Crystal; Space group; Case; Method; Remark; Result; measured
InGa₃N₂As₂; Pm; Sn incorporated on the As sublattice (Sn(As)) (next to 3 Ga and 1 In), substitution level 1/8; LDA; doubtful: it includes the strain energy of another functional's geometry; substitution energy 1.65 eV; -
reidite (ZrSiO4); I41/a; In substituting for Si, 1 in 10; MS0; doubtful: it includes the strain energy of another functional's geometry; substitution energy 6.47 eV; -
LaRh₂NiGa₄; R3̄m; neutral vacant Ga site (Va(Ga)) (13-fold site), supercell of 32 atoms; SG4; -; density of states within about 0.4 eV of the Fermi energy 0.468 states/eV per atom; -
Pb₄Sn₂STe₅; P3m1; Bi incorporated on the Te sublattice (Bi(Te)) (site 3 of 5), substitution level 1/20; r²SCAN; -; "lattice parameter a 4.509 angstrom; unit-cell parameter c 22.17 angstrom; average of the 6 shortest interatomic distances from the doping site 3.191 angstrom; per-atom volume change ΔV/V0 -1.193 %"; -
Pd₃CuIn₂(110) surface; P4/mmm; 9.2-Å-thick slab; PBEsol; -; density of states within about 0.2 eV of the Fermi energy 0.442 states/eV per atom; -
ScBiS₃; P2₁/m; P incorporated on the S sublattice (P(S)) (next to 3 Bi), substitution level 1/24; DD-r2SCANH; -; "calculated width of the largest electronic gap close to EF 1.468 eV; calculated HOMO-LUMO gap 1.468 eV; M_tot per cell 1 μ_B; maximum local spin moment 0.352 μ_B"; -
Li₂In₂SiS₆; Cc; neutral vacant In site (Va(In)) (site 2 of 2), supercell of 44 atoms; r²SCAN; -; "M_tot per cell 1 μ_B; maximum local spin moment 0.409 μ_B"; -
TiAlN₂; I4̄2d; Ga incorporated on the Al sublattice (Ga(Al)), substitution level 1/8; r²SCAN; -; density of states within about 0.4 eV of the Fermi energy 0.521 states/eV per atom; -
Ca₂W₂N₅; C2/m; -; r2SCAN+D3(BJ); -; ΔHf -0.97 eV per atom; -
Pd₂AuCu₂; -; (001) thin film, t_film ≈ 9 Å, surface ∥ parent {110}_tet, Ni replacing the outermost Pd; PBEsol; -; work function φ 4.74 eV; -
tantalum disulfide; R3̄m; Te incorporated on the S sublattice (Te(S)) (site 2 of 2), substitution level 1/16; r2SCAN+D3(BJ); -; "lattice parameter a 3.379 angstrom; unit-cell parameter c 36.85 angstrom; average of the 3 shortest interatomic distances from the doping site 2.776 angstrom; per-atom volume change ΔV/V0 3.300 %"; -
barium yttrium oxide; Cmcm; neutral H interstitial defect (Hᵢ), 28-atom supercell, referenced to the pure elements; LDA; doubtful: it includes the strain energy of another functional's geometry; energy of formation 1.77 eV; -
W₂SeTe₃; P2₁/m; 2D form, 1 monolayer; rev-vdW-DF2; doubtful; ionisation energy 5.12 eV; -
LiInSe2; R-3m; -; HISS; -; calculated smallest direct gap 2.178 eV; LiInSe2 (Pna21): band gap 2.83 eV (298 K)
NdScO3; Pnma; -; r²SCAN; -; net spin moment 0.60 Bohr magnetons per atom; -
TaCr2; Fd-3m; Cu substituting for Ta, 1 in 8; r2SCAN+SOC; -; substitution energy 1.73 eV; -